Computed values

SrPd₂Ga in No. 194 by DFT-r2SCAN => width of the photon-energy interval showing hyperbolic behaviour 0.00 eV, chroma 6, lightness index L* 76, CIELAB a* 0.00, b* 6, minimum principal-axis plasma energy ħω_p,min 3.22 eV
Li2Pt2Sn in P3m1 by DFT-r2SCAN => width of the photon-energy interval showing hyperbolic behaviour 0.00 eV, chroma 6, lightness index L* 84, CIELAB a* -1, b* 6, minimum principal-axis plasma energy ħω_p,min 4.84 eV